DFT results

## MgGe2 in R-3m
WC results
V/N: 20.8 Å^3/atom

## Te in Pm-3m, 3 GPa
GGA-PBEsol results
electronic density of states near the Fermi level (within about 0.2 eV): 0.515 states/eV per atom
⟨vF⟩: 16.76 10⁵ m/s

## CdMgTe2 in R3m
r²SCAN results
calculated density: 4.720 g/cm³
mean nearest-neighbor separation: 2.808 angstrom
cell length a: 4.607 angstrom
c: 22.50 angstrom
mean distance d_avg of the 4 nearest atoms from the Mg site: 2.800 angstrom

## C3H3N7O3 in P-1, -1.6% (100) biaxial strain
rVV10 results
calculated direct gap Eg,dir: 2.775 eV

## Al3InRh4 in P4/mmm, -3% (001) biaxial strain
r²SCAN results
electronic density of states near the Fermi level (within about 0.2 eV): 0.268 states/eV per atom
strain energy Es: 12.73 meV atom⁻¹
average of the two in-plane principal stresses (tension taken as positive): -5.879 GPa

## AgRbSiBr6 in P312
rMS-RPBEl results
V/N: 39.0 Å^3/atom

## CaGe2O5 in P-1
optB86b-vdW results
calculated energy gap: 2.84 eV

## NiCr7 in Im-3m
GGA-PBEsol results
remark: doubtful
lowest zone-centre optic mode frequency (negative when imaginary): 134.1 1/cm

## Nb4AlN3 in P63/mmc
GGA-PBEsol results
V/N: 12.2 Å^3/atom

## Ta2W3Mo2 in R-3m
r²SCAN results
K0: 274 GPa

## anorpiment (As2S3)
r²SCAN+D3(BJ) results
threshold energy for strong absorption (10 per micrometer): 2.779 eV
589 nm reflectivity: 25.02 %
RI at 589 nm: 3.002
Im(ñ) at 589 nm: 0.001
RI at 193 nm: 1.923
Im(ñ) at 193 nm: 1.893
experimental value: As2S3 (amorphous, glass): refractive index = 2.46 (at 1150 nm)

## AgMo3O8 in C2/m
GGA-PBEsol results
589 nm reflectivity: 20.68 %
RI at 589 nm: 1.460
Im(ñ) at 589 nm: 1.145
RI at 193 nm: 1.190
Im(ñ) at 193 nm: 0.809